Computed values

gas-phase silylation Rh(acac)(cod) + Si2H6 → Rh(SiH3)(cod) + SiH3OC(CH3)(CHC(CH3)(O)), acac: acetylacetonate, cod: 1,5-cyclooctadiene by transition-state theory with Eckart tunneling on ωB97M-V//ωB97X-D3(BJ) (remark: not checked against measurements; a far lower saddle may exist) => base-10 logarithm of the high-pressure-limit probability of reaction per collision at 100 °C -12.4, base-10 logarithm of the high-pressure-limit probability of reaction per collision at 200 °C -11.0, base-10 logarithm of the high-pressure-limit probability of reaction per collision at 300 °C -10.1, base-10 logarithm of the high-pressure-limit probability of reaction per collision at 400 °C -9.4